Compound  Symmetry  Method  Heat of formation [eV/atom]
In3RbNa2BiAs  P3m1  r2SCAN meta-GGA  -0.22
rhombohedral TaMo6  R-3m  r2SCAN meta-GGA  -0.08